First-principles data

* cubic NbC, (110) surface, thickness t = 12.6 Å: RPBE density of states within about 0.2 eV of the Fermi energy 0.442 states/eV per atom
* tantalum niobium nitride TaNbN2 (#187), (11-20) surface, thickness t = 4.4 Å: PBEsol density of states within about 0.2 eV of the Fermi energy 0.734 states/eV per atom
* Cu2Sb-type MnAlGe, (100) surface, thickness t = 5.8 Å: optB86b-vdW density of states within about 0.2 eV of the Fermi energy 0.764 states/eV per atom, spin polarization near the Fermi level -22.73 %, largest single-site spin moment (m_max) 2.347 μB
* PdZn (R-3m), (11-20) surface, 7.1 Å film: PBE density of states within about 0.2 eV of the Fermi energy 0.333 states/eV per atom
* TaNbAsP (Imm2), (010) surface, 5.1 Å film: PBEsol density of states within about 0.2 eV of the Fermi energy 0.913 states/eV per atom
* zirconium gold phosphide Zr4AuP (#124), (101) surface, thickness t = 8.3 Å: PBEsol density of states within about 0.2 eV of the Fermi energy 1.054 states/eV per atom
* chromium tantalum selenide CrTaSe4 (#31), free-standing 2D crystal, 1-layer: PBE density of states within about 0.2 eV of the Fermi energy 0.283 states/eV per atom, spin polarization near the Fermi level 8.71 %, largest single-site spin moment (m_max) 3.079 μB
* tungsten ruthenium nitride WRuN (#129), (100) surface, thickness t = 5.6 Å: PBEsol density of states within about 0.2 eV of the Fermi energy 0.905 states/eV per atom
* MoTe2 (P21/m), sheet, 2 layers: r2SCAN density of states within about 0.2 eV of the Fermi energy 0.247 states/eV per atom
* NbWMo (Fmm2), (010) surface, 11.3 Å film: PBEsol density of states within about 0.2 eV of the Fermi energy 0.714 states/eV per atom
* Hf3ZrCN (Amm2), (010) surface, 15.1 Å film: r2SCAN density of states within about 0.2 eV of the Fermi energy 0.551 states/eV per atom
* Ti2VCN2 (#164), (10-10) surface, thickness t = 5.2 Å: PBE (remark: doubtful) density of states within about 0.2 eV of the Fermi energy 0.731 states/eV per atom
* Au (Fm-3m), (111) surface, 9.4 Å film: PBEsol+D3(BJ) density of states within about 0.2 eV of the Fermi energy 0.302 states/eV per atom
* 1T-TiSSe (#156), free-standing 2D crystal, number of layers: 4: rev-vdW-DF2 density of states within about 0.2 eV of the Fermi energy 0.230 states/eV per atom
* tantalum tungsten carbide TaW2C3 (#187), (11-20) surface, thickness t = 7.3 Å: PBEsol density of states within about 0.2 eV of the Fermi energy 0.562 states/eV per atom
* L10 AuCu (P4/mmm), (110) surface, 12.0 Å film: LDA density of states within about 0.2 eV of the Fermi energy 0.356 states/eV per atom
* intermetallic Fe2CoNi (#8), (010) surface, thickness t = 6.3 Å: r2SCAN+rVV10 density of states within about 0.2 eV of the Fermi energy 0.714 states/eV per atom, spin polarization near the Fermi level -64.81 %, largest single-site spin moment (m_max) 3.150 μB
* nickeline (NiAs) (#194), (10-10) surface, thickness t = 9.5 Å: LDA density of states within about 0.2 eV of the Fermi energy 0.700 states/eV per atom
* palladium platinum germanide PdPt5Ge3 (#38), (010) surface, thickness t = 17.6 Å: PBEsol density of states within about 0.2 eV of the Fermi energy 0.271 states/eV per atom
* intermetallic RuIr (#166), (11-20) surface, thickness t = 5.4 Å: PBEsol density of states within about 0.2 eV of the Fermi energy 1.217 states/eV per atom
* Pt2Ni2GeSi (#156), (11-20) surface, thickness t = 3.9 Å: PBEsol density of states within about 0.2 eV of the Fermi energy 0.678 states/eV per atom
* TaGeSi (#153), (0001) surface, thickness t = 4.4 Å: PBEsol density of states within about 0.2 eV of the Fermi energy 0.575 states/eV per atom
* titanium niobium oxide TiNbO4 (#119), (100) surface, thickness t = 3.9 Å: r2SCAN density of states within about 0.2 eV of the Fermi energy 0.388 states/eV per atom
* hafnium tungsten oxide HfWO4 (#65): LDA density of states within about 0.2 eV of the Fermi energy 0.738 states/eV per atom